Calculations on the (010) face of TiTaAl₄ [Amm2, No. 38] (film 5.9 angstroms in thickness) with GGA-PBEsol yield a work function of 4.08 eV.
Calculations on Se_Pt× in PtSeTe [P3m1, No. 156] (27-atom simulation cell, with respect to the elemental phases) with MACE-MPA-0 (machine-learned potential) (remark: doubtful: it relaxed to a cell whose proportions differ from the given one's by over 8%) yield a ΔEf of 1.58 eV.
Calculations on Cl_S (site 2 of 2) in Cd₃S₂Se [P3m1, No. 156] (1 of 8 replaced) with GGA-PBEsol yield a calculated widest band gap in the vicinity of the Fermi level of 0.510 eV and a calculated HOMO-LUMO energy gap ΔEHL of 0.000 eV.
Calculations on As_Pb in Ca₂Au₂Pb [P4/mbm, No. 127] (1 of 6 replaced) with rSCAN (remark: doubtful: it includes the strain energy of another functional's geometry) yield an energy of substitution of -0.31 eV.
Calculations on an isolated sheet of TaWS₂Se₂ [Pm, No. 6] (number of layers: 1) with PBE+D3(BJ) yield a cleavage energy Ecl of 0.58 J/m^2.
With PET-OMat-S (machine-learned potential), we obtain for La substituting for Y in YRu2Si2 [I4/mmm] (1 in 5) an energy of substitution of 0.21 eV.
With PBE+D3(BJ), we obtain for Y₂Bi₂Se₃Te₃ [Cm, No. 8] an a-axis length of 19.97 Å, a cell length b of 4.212 Å, a lattice constant c of 7.285 Å, a crystallographic density Dx of 6.638 g/cm^3, a mean nearest-neighbour distance of 2.923 Å and a conventional unit cell angle β of 97.00 °.
Calculations on In_Si in zinc-blende SiC (1 of 16 replaced) with GGA-PBEsol yield an energy of substitution of 4.15 eV.
With rSCAN, we obtain for FeNiAs₄ [R3̄m, No. 166] a D(E) averaged from about 0.2 eV below to about 0.2 eV above EF of 0.515 states/eV per atom.
With r²SCAN, we obtain for the (0001) face of α-YAl₃ (film 4.6 angstroms in thickness) a work function of 3.66 eV.
Calculations on Si_Ga in InGaAlBSb₄ [Cm, No. 8] (1 of 4 replaced) with r²SCAN yield a D(E) averaged from about 0.4 eV below to about 0.4 eV above EF of 0.117 states/eV per atom.
Calculations on S_N (site 1 of 2) in β-Si₃N₄ [P6₃/m, No. 176] (1 of 16 replaced) with GGA-PBE yield an a-axis length of 7.770 Å, a lattice constant c of 2.984 Å, a ⟨dNN⟩ (dopant site, 3-fold coordination) of 2.142 Å and a ΔV_atom/V_atom of 4.918 %.